DFT results

scalar-relativistic Hartree-Fock gives an isolated system of one neutral scandium atom and one neutral tellurium atom (lowest unrestricted SCF solution located) (remark: unlike r2SCAN's) an excess of α over β electrons at an interatomic distance of 1.4 Å of 3.
scalar-relativistic LDA gives an isolated system of one neutral titanium atom and one neutral bromine atom (lowest unrestricted SCF solution located) (remark: unlike r2SCAN's) an excess of α over β electrons at an interatomic distance of 1 Å of 1, an excess of α over β electrons at an interatomic distance of 1.1 Å of 3, an excess of α over β electrons at an interatomic distance of 1.2 Å of 3 and an excess of α over β electrons at an interatomic distance of 2 Å of 1.
scalar-relativistic MP2 predicts that an isolated system of one neutral molybdenum atom and one neutral xenon atom (lowest unrestricted SCF solution located) (remark: unlike r2SCAN's) has an excess of α over β electrons at an interatomic distance of 0.4 Å of 4, an excess of α over β electrons at an interatomic distance of 0.6 Å of 0.00, an excess of α over β electrons at an interatomic distance of 1.3 Å of 0.00 and an excess of α over β electrons at an interatomic distance of 1.4 Å of 0.00.
scalar-relativistic r2SCAN predicts that an isolated system of one neutral cadmium atom and one neutral tantalum atom (lowest unrestricted SCF solution located) has an excess of α over β electrons at an interatomic distance of 0.45 Å of 3, an excess of α over β electrons at an interatomic distance of 0.5 Å of 3, an excess of α over β electrons at an interatomic distance of 0.6 Å of 5, an excess of α over β electrons at an interatomic distance of 0.7 Å of 3, an excess of α over β electrons at an interatomic distance of 0.8 Å of 3 and an excess of α over β electrons at an interatomic distance of 0.9 Å of 5.
scalar-relativistic Hartree-Fock predicts that an isolated system of one neutral zinc atom and one neutral tin atom (lowest unrestricted SCF solution located) (remark: unlike r2SCAN's) has an excess of α over β electrons at an interatomic distance of 0.35 Å of 2.
scalar-relativistic CCSD(T) gives an isolated system of one neutral chromium atom and one neutral silver atom (lowest unrestricted SCF solution located) (remark: unlike r2SCAN's) an excess of α over β electrons at an interatomic distance of 1.3 Å of 1.
scalar-relativistic r2SCAN gives an isolated system of one neutral boron atom and one neutral phosphorus atom (lowest unrestricted SCF solution located) an excess of α over β electrons at an interatomic distance of 0.35 Å of 0.00, an excess of α over β electrons at an interatomic distance of 0.4 Å of 0.00, an excess of α over β electrons at an interatomic distance of 0.45 Å of 0.00, an excess of α over β electrons at an interatomic distance of 0.5 Å of 0.00, an excess of α over β electrons at an interatomic distance of 0.6 Å of 0.00 and an excess of α over β electrons at an interatomic distance of 0.7 Å of 0.00.
scalar-relativistic Hartree-Fock gives an isolated system of one neutral aluminum atom and one neutral gold atom (lowest unrestricted SCF solution located) (remark: unlike r2SCAN's) an excess of α over β electrons at an interatomic distance of 0.3 Å of 0.00, an excess of α over β electrons at an interatomic distance of 1 Å of 4 and an excess of α over β electrons at an interatomic distance of 1.3 Å of 2.
scalar-relativistic LDA predicts that an isolated pair of neutral Ge and Tl atoms (lowest electronic state found, spin-unrestricted) (remark: unlike r2SCAN's) has an excess of α over β electrons at an interatomic distance of 0.35 Å of 3 and an excess of α over β electrons at an interatomic distance of 2 Å of 1.
scalar-relativistic PBE0 gives an isolated pair of neutral Ca and Ga atoms (lowest electronic state found, spin-unrestricted) (remark: unlike r2SCAN's) an excess of α over β electrons at an interatomic distance of 1 Å of 1 and an excess of α over β electrons at an interatomic distance of 2.6 Å of 1.
scalar-relativistic r2SCAN predicts that an isolated system of one neutral antimony atom and one neutral tungsten atom (lowest unrestricted SCF solution located) has an excess of α over β electrons at an interatomic distance of 0.5 Å of 3, an excess of α over β electrons at an interatomic distance of 0.6 Å of 1, an excess of α over β electrons at an interatomic distance of 0.7 Å of 1, an excess of α over β electrons at an interatomic distance of 0.8 Å of 1, an excess of α over β electrons at an interatomic distance of 0.9 Å of 1 and an excess of α over β electrons at an interatomic distance of 1 Å of 1.
scalar-relativistic r2SCAN gives an isolated pair of neutral Te and Ir atoms (lowest electronic state found, spin-unrestricted) an excess of α over β electrons at an interatomic distance of 0.4 Å of 1, an excess of α over β electrons at an interatomic distance of 0.45 Å of 1, an excess of α over β electrons at an interatomic distance of 0.5 Å of 1, an excess of α over β electrons at an interatomic distance of 0.7 Å of 1, an excess of α over β electrons at an interatomic distance of 0.8 Å of 1 and an excess of α over β electrons at an interatomic distance of 0.9 Å of 1.
scalar-relativistic r2SCAN gives an isolated system of one neutral zirconium atom and one neutral indium atom (lowest unrestricted SCF solution located) an excess of α over β electrons at an interatomic distance of 1.3 Å of 5, an excess of α over β electrons at an interatomic distance of 1.4 Å of 5, an excess of α over β electrons at an interatomic distance of 1.5 Å of 3, an excess of α over β electrons at an interatomic distance of 1.6 Å of 3, an excess of α over β electrons at an interatomic distance of 1.8 Å of 1 and an excess of α over β electrons at an interatomic distance of 2 Å of 3.
scalar-relativistic r2SCAN predicts that an isolated pair of neutral Cu and Kr atoms (lowest electronic state found, spin-unrestricted) has an excess of α over β electrons at an interatomic distance of 0.6 Å of 1, an excess of α over β electrons at an interatomic distance of 0.7 Å of 1, an excess of α over β electrons at an interatomic distance of 0.8 Å of 1, an excess of α over β electrons at an interatomic distance of 0.9 Å of 1, an excess of α over β electrons at an interatomic distance of 1 Å of 1 and an excess of α over β electrons at an interatomic distance of 1.1 Å of 1.
scalar-relativistic ωB97M-V gives an isolated system of one neutral tellurium atom and one neutral lanthanum atom (lowest unrestricted SCF solution located) (remark: unlike r2SCAN's) an excess of α over β electrons at an interatomic distance of 1.1 Å of 1, an excess of α over β electrons at an interatomic distance of 1.3 Å of 1 and an excess of α over β electrons at an interatomic distance of 1.8 Å of 1.
scalar-relativistic CCSD(T) gives an isolated system of one neutral vanadium atom and one neutral hafnium atom (lowest unrestricted SCF solution located) (remark: less sure, as one determinant describes the pair poorly; unlike r2SCAN's) an excess of α over β electrons at an interatomic distance of 1.5 Å of 3.
scalar-relativistic r2SCAN predicts that an isolated pair of neutral Mo and Hg atoms (lowest electronic state found, spin-unrestricted) has an excess of α over β electrons at an interatomic distance of 1.5 Å of 4, an excess of α over β electrons at an interatomic distance of 1.8 Å of 6, an excess of α over β electrons at an interatomic distance of 2 Å of 6, an excess of α over β electrons at an interatomic distance of 2.2 Å of 6, an excess of α over β electrons at an interatomic distance of 2.4 Å of 6 and an excess of α over β electrons at an interatomic distance of 2.6 Å of 6.
scalar-relativistic CCSD(T) predicts that an isolated system of one neutral magnesium atom and one neutral silicon atom (lowest unrestricted SCF solution located) (remark: unlike r2SCAN's) has an excess of α over β electrons at an interatomic distance of 0.15 Å of 0.00.
scalar-relativistic r2SCAN gives an isolated system of one neutral rubidium atom and one neutral strontium atom (lowest unrestricted SCF solution located) an excess of α over β electrons at an interatomic distance of 1.4 Å of 1, an excess of α over β electrons at an interatomic distance of 1.5 Å of 1, an excess of α over β electrons at an interatomic distance of 1.6 Å of 1, an excess of α over β electrons at an interatomic distance of 1.8 Å of 1, an excess of α over β electrons at an interatomic distance of 2 Å of 1 and an excess of α over β electrons at an interatomic distance of 2.2 Å of 1.
scalar-relativistic LDA gives an isolated system of one neutral phosphorus atom and one neutral rhenium atom (lowest unrestricted SCF solution located) (remark: unlike r2SCAN's) an excess of α over β electrons at an interatomic distance of 0.7 Å of 0.00, an excess of α over β electrons at an interatomic distance of 0.8 Å of 0.00, an excess of α over β electrons at an interatomic distance of 1.2 Å of 0.00, an excess of α over β electrons at an interatomic distance of 1.4 Å of 2, an excess of α over β electrons at an interatomic distance of 1.5 Å of 2 and an excess of α over β electrons at an interatomic distance of 1.6 Å of 2.
scalar-relativistic CCSD(T) gives an isolated pair of neutral Ti and Te atoms (lowest electronic state found, spin-unrestricted) (remark: less sure, as one determinant describes the pair poorly; unlike r2SCAN's) an excess of α over β electrons at an interatomic distance of 1.3 Å of 2 and an excess of α over β electrons at an interatomic distance of 1.4 Å of 2.
scalar-relativistic CCSD(T) gives an isolated system of one neutral selenium atom and one neutral palladium atom (lowest unrestricted SCF solution located) (remark: unlike r2SCAN's) an excess of α over β electrons at an interatomic distance of 1 Å of 0.00.
scalar-relativistic r2SCAN predicts that an isolated system of one neutral sodium atom and one neutral rubidium atom (lowest unrestricted SCF solution located) has an excess of α over β electrons at an interatomic distance of 3 Å of 0.00.
scalar-relativistic Hartree-Fock gives an isolated pair of neutral Re and Bi atoms (lowest electronic state found, spin-unrestricted) (remark: unlike r2SCAN's) an excess of α over β electrons at an interatomic distance of 0.45 Å of 2, an excess of α over β electrons at an interatomic distance of 0.5 Å of 0.00, an excess of α over β electrons at an interatomic distance of 1.5 Å of 6, an excess of α over β electrons at an interatomic distance of 1.6 Å of 6, an excess of α over β electrons at an interatomic distance of 1.8 Å of 4 and an excess of α over β electrons at an interatomic distance of 2 Å of 4.
scalar-relativistic ωB97M-V gives an isolated system of one neutral carbon atom and one neutral hafnium atom (lowest unrestricted SCF solution located) (remark: unlike r2SCAN's) an excess of α over β electrons at an interatomic distance of 0.25 Å of 2, an excess of α over β electrons at an interatomic distance of 0.3 Å of 2, an excess of α over β electrons at an interatomic distance of 0.35 Å of 2, an excess of α over β electrons at an interatomic distance of 0.6 Å of 2, an excess of α over β electrons at an interatomic distance of 0.9 Å of 0.00 and an excess of α over β electrons at an interatomic distance of 1.1 Å of 0.00.
scalar-relativistic r2SCAN gives an isolated system of one neutral hydrogen atom and one neutral titanium atom (lowest unrestricted SCF solution located) an excess of α over β electrons at an interatomic distance of 1.4 Å of 3.
scalar-relativistic r2SCAN gives an isolated system of one neutral nitrogen atom and one neutral thallium atom (lowest unrestricted SCF solution located) an excess of α over β electrons at an interatomic distance of 0.5 Å of 0.00, an excess of α over β electrons at an interatomic distance of 0.6 Å of 0.00, an excess of α over β electrons at an interatomic distance of 0.7 Å of 0.00, an excess of α over β electrons at an interatomic distance of 0.8 Å of 0.00, an excess of α over β electrons at an interatomic distance of 0.9 Å of 0.00 and an excess of α over β electrons at an interatomic distance of 1 Å of 0.00.
scalar-relativistic CCSD(T) gives an isolated system of one neutral phosphorus atom and one neutral molybdenum atom (lowest unrestricted SCF solution located) (remark: unlike r2SCAN's) an excess of α over β electrons at an interatomic distance of 0.2 Å of 1.
scalar-relativistic CCSD(T) gives an isolated system of one neutral ruthenium atom and one neutral xenon atom (lowest unrestricted SCF solution located) (remark: unlike r2SCAN's) an excess of α over β electrons at an interatomic distance of 0.5 Å of 2.
scalar-relativistic Hartree-Fock gives an isolated system of one neutral silicon atom and one neutral bismuth atom (lowest unrestricted SCF solution located) (remark: unlike r2SCAN's) an excess of α over β electrons at an interatomic distance of 0.25 Å of 1, an excess of α over β electrons at an interatomic distance of 0.3 Å of 1 and an excess of α over β electrons at an interatomic distance of 0.35 Å of 1.
scalar-relativistic r2SCAN gives an isolated system of one neutral silver atom and one neutral bismuth atom (lowest unrestricted SCF solution located) an excess of α over β electrons at an interatomic distance of 0.9 Å of 0.00, an excess of α over β electrons at an interatomic distance of 1 Å of 0.00, an excess of α over β electrons at an interatomic distance of 1.1 Å of 0.00, an excess of α over β electrons at an interatomic distance of 1.2 Å of 0.00, an excess of α over β electrons at an interatomic distance of 1.3 Å of 2 and an excess of α over β electrons at an interatomic distance of 1.4 Å of 2.
scalar-relativistic CCSD(T) predicts that a single gas-phase pair of neutral O atoms (lowest unrestricted SCF solution located) (remark: less sure, as one determinant describes the pair poorly; unlike r2SCAN's) has an excess of α over β electrons at an interatomic distance of 0.3 Å of 0.00, an excess of α over β electrons at an interatomic distance of 0.35 Å of 0.00, an excess of α over β electrons at an interatomic distance of 0.4 Å of 0.00, an excess of α over β electrons at an interatomic distance of 0.45 Å of 0.00 and an excess of α over β electrons at an interatomic distance of 0.5 Å of 0.00.